DFT results

Q: What does SCAN give for zinc-blende HgSe (+1.2% shear strain between [110] and [001])?
A: The computed energy band gap is 0.00 eV.
Experiment gives unstrained HgSe (F-43m) a band gap of 0.0 eV (zero-gap material).